Simulation summary

According to revPBE, CuGaSi in P4_2/mmc, No. 131 (remark: doubtful) has an electronic density of states near the Fermi level (within about 0.4 eV) of 0.316 states/eV per atom.